DFT results

We ran r2SCAN meta-GGA on RbAuBr3 (No. 139) and found that its ρ is 5.14 g/cm^3, its energy above the lowest-energy combination of other phases is -4 meV/atom and its cohesive energy (E_coh) is 2.62 eV/atom.

We ran r2SCAN meta-GGA on inverse trirutile Cr2WO6 and found that its average discharge voltage to a 0.05 V cutoff vs. Li metal is 1.18 V, its specific capacity Q for Li at potentials ≥ 0.05 V is 838 mAh/g and its volume expansion on discharge to 0.05 V vs. Li metal is 99 %.